## kesterite-type Cu2ZnGeTe4, Nb dopant on a Cu site (Nb_Cu) (site 2 of 2), 1 in every 8 substituted
SCAN+rVV10 results
remark: doubtful: the moment doesn't fit the electron count, so bands are partly filled on this k-mesh
computed E_LUMO − E_HOMO: 0.000 eV

## monoclinic MgZnSiO4 (space group Cm), neutral vacancy on the Si sublattice (V_Si) (site 2 of 2), 28-atom simulation cell
r2SCAN meta-GGA results
computed E_LUMO − E_HOMO: 0.000 eV

## chalcopyrite CdGeP2 (space group I-42d), vanadium dopant on a Cd site, 25% V doping
GGA-PBEsol results
computed E_LUMO − E_HOMO: 0.000 eV

## In5Al2Sb7 (space group P1)
GGA-PBEsol results
computed E_LUMO − E_HOMO: 0.162 eV

## monoclinic ordered Cd0.5Hg0.5S0.75Se0.25 (space group Pm), P dopant on a S site (P_S) (site 1 of 3), 1 in every 12 substituted
GGA-PBEsol results
computed E_LUMO − E_HOMO: 0.000 eV

## Ta3Al2C (space group P4132), In substituting for Al, 1 in 8
r2SCAN meta-GGA results
computed E_LUMO − E_HOMO: 0.000 eV

## cubic K3ReH6 (space group Fm-3m), Sr dopant on a K site (Sr_K) (6-fold site), 1 in every 12 substituted
LAK results
computed E_LUMO − E_HOMO: 0.000 eV

## triclinic In6GaNAs6 (space group P1), neutral vacancy on the As sublattice (V_As) (site 4 of 6), 42-atom simulation cell
DFT-LDA results
computed E_LUMO − E_HOMO: 0.000 eV

## SnGe2C (space group P-6m2), neutral Ge vacancy (next to 1 C), 32-atom cell
DFT-LDA results
remark: doubtful: the moment doesn't fit the electron count, so bands are partly filled on this k-mesh
computed E_LUMO − E_HOMO: 0.000 eV

## rhombohedral Ba2LaTaO6 (space group R-3), Co dopant on a Ta site (Co_Ta), 1 in every 4 substituted
HSE06 hybrid DFT results
computed E_LUMO − E_HOMO: 1.756 eV
net magnetic moment of the simulation cell (spin only): 2 μB
largest single-site spin moment (m_max): 1.929 μB

## cubic Li2ZnSi (space group F-43m), Pb dopant on a Li site (Pb_Li) (next to 4 Li and 4 Si), 1 in every 16 substituted
GGA-PBEsol results
computed E_LUMO − E_HOMO: 0.000 eV

## monoclinic Ga4NP2As (space group Pm), neutral antisite As on the P sublattice (As_P) (site 2 of 2), 32-atom simulation cell
HSE06 hybrid DFT results
computed E_LUMO − E_HOMO: 0.067 eV

## triclinic In4Ga3As3Sb4 (space group P1), Te dopant on an As site (Te_As) (next to 4 In), 1 in every 6 substituted
HSE06 hybrid DFT results
computed E_LUMO − E_HOMO: 0.000 eV

## monoclinic CaMg2Al2N4 (space group Cm), neutral vacancy on the Al sublattice (V_Al) (site 2 of 2), 27-atom simulation cell
DD-RSH-CAM results
computed E_LUMO − E_HOMO: 1.755 eV
net magnetic moment of the simulation cell (spin only): 3 μB
largest single-site spin moment (m_max): 0.666 μB

## monoclinic Ga3Al3P5As (space group P2), neutral antisite P on the Al sublattice (P_Al) (next to 1 As and 3 P), 24-atom simulation cell
HISS results
computed E_LUMO − E_HOMO: 0.000 eV
largest single-site spin moment (m_max): 0.028 μB

## Th3P4-type U3Sb4
r2SCAN+SOC results
computed E_LUMO − E_HOMO: 0.000 eV

## Zn2SeTe (space group P3m1), Bi substituting for Te (site 4 of 4), 1 in 12
HSE06 hybrid DFT results
computed E_LUMO − E_HOMO: 0.000 eV

## trigonal Mo2VSe2Te4 (space group P3m1), As dopant on a Se site (As_Se) (site 1 of 2), 1 in every 8 substituted
r2SCAN+rVV10 results
computed E_LUMO − E_HOMO: 0.102 eV

## rhombohedral LiRuBi2O6 (space group R3), neutral vacancy on the Bi sublattice (V_Bi) (site 1 of 2), 30-atom simulation cell
vdW-DF-cx results
remark: not the ground state; doubtful: the moment doesn't fit the electron count, so bands are partly filled on this k-mesh
computed E_LUMO − E_HOMO: 0.000 eV

## GeSi5 (space group P-6m2), Ga substituting for Si (site 2 of 5), 1 in 40
GGA-PBEsol results
remark: doubtful: the moment doesn't fit the electron count, so bands are partly filled on this k-mesh
computed E_LUMO − E_HOMO: 0.000 eV

## orthorhombic Ba2CuF6 (space group Cmce), neutral vacancy on the F sublattice (V_F) (3-fold site), 36-atom simulation cell
DSH results
computed E_LUMO − E_HOMO: 3.123 eV
net magnetic moment of the simulation cell (spin only): 3 μB
largest single-site spin moment (m_max): 0.905 μB

## epsilon-FeSi (space group P213), Mo dopant on a Si site (Mo_Si), 1 in every 16 substituted
GGA-PBEsol results
computed E_LUMO − E_HOMO: 0.000 eV

## r-BN (space group R3m), neutral B-on-N antisite, 64-atom cell
DD-r2SCANH results
computed E_LUMO − E_HOMO: 3.565 eV

## ZnO, Pd dopant on a Zn site (Pd_Zn), 1 in every 18 substituted
HSE06 hybrid DFT results
computed E_LUMO − E_HOMO: 1.016 eV
net magnetic moment of the simulation cell (spin only): 2 μB
largest single-site spin moment (m_max): 1.324 μB